Simulation summary

With hybrid DFT (HSE06), we obtain for the Be_Ga-In_Ga associate in wurtzite gallium nitride (charge 0, spin 1/2, about C1 symmetry, nucleus: In with 4 N at 2.10 to 2.12 Å, part of the defect, 3.82 Å from the atom with the most spin) (remark: the isotropic part lacks core polarization) a principal ¹¹⁵In hyperfine coupling constant of smallest magnitude of -2.66 MHz, a principal ¹¹⁵In hyperfine coupling constant of intermediate magnitude of -3.42 MHz and a largest-magnitude principal component of the indium-115 hyperfine interaction of -3.87 MHz.
With hybrid DFT (HSE06), we obtain for Tc on Ga's site in InGaZnO4 in P2/m (Ga and Zn ordered in rows, charge 0, spin 2, about Cs symmetry, nucleus: In with 6 O at 2.15 to 2.29 Å, 3.77 Å from the atom with the most spin) (remark: the isotropic part lacks core polarization) a principal ¹¹⁵In hyperfine coupling constant of smallest magnitude of 9.11 MHz, a principal ¹¹⁵In hyperfine coupling constant of intermediate magnitude of 9.12 MHz and a largest-magnitude principal component of the indium-115 hyperfine interaction of 11.3 MHz.
With hybrid DFT (HSE06), we obtain for the N_P-v_P associate in cubic indium phosphide in F-43m, no. 216 (charge 0, spin 1/2, about C1 symmetry, nucleus: In with 1 N at 2.23 Å and 3 P at 2.58 to 2.59 Å, 3.72 Å from the atom with the most spin) (remark: this charge is never the stable one; the isotropic part lacks core polarization) a principal ¹¹⁵In hyperfine coupling constant of smallest magnitude of 169 MHz, a principal ¹¹⁵In hyperfine coupling constant of intermediate magnitude of 171 MHz and a largest-magnitude principal component of the indium-115 hyperfine interaction of 196 MHz.
Calculations on the In_Ge-N_Ge associate in diamond-cubic germanium in Fd-3m, no. 227 (at the measured lattice, charge -1, spin 1/2, about C3v symmetry, nucleus: In with 1 N at 2.32 Å and 3 Ge at 2.60 Å, part of the defect, 3.46 Å from the atom with the most spin) with hybrid DFT (HSE06) (remark: the cell is far too small for this state; sensitive to the k-mesh; rough, as it's sensitive to the k-mesh; the isotropic part lacks core polarization) yield a principal ¹¹⁵In hyperfine coupling constant of smallest magnitude of -4.91 MHz, a principal ¹¹⁵In hyperfine coupling constant of intermediate magnitude of -30.1 MHz and a largest-magnitude principal component of the indium-115 hyperfine interaction of -30.1 MHz.